Calculated properties

## gaseous CF3CH2, name: 2,2,2-trifluoroethyl radical
binary-encounter-Bethe (BEB) theory on G0W0 levels//ωB97X-D3(BJ) results
remark: not checked against measurements
electron energy at the peak of the ionization cross section: 106 eV

## gaseous Mg(NEt2)(OH), name: (diethylamido)(hydroxo)magnesium
binary-encounter-Bethe (BEB) theory on G0W0 levels//ωB97X-D3(BJ) results
remark: not checked against measurements
electron energy at the peak of the ionization cross section: 72 eV

## gaseous B(SiH3)3, name: tris(silyl)borane
binary-encounter-Bethe (BEB) theory on G0W0 levels//ωB97X-D3(BJ) results
remark: not checked against measurements
electron energy at the peak of the ionization cross section: 58 eV

## gaseous AlH2(nPr), name: dihydrido(propyl)aluminium
binary-encounter-Bethe (BEB) theory on G0W0 levels//ωB97X-D3(BJ) results
remark: not checked against measurements
electron energy at the peak of the ionization cross section: 66 eV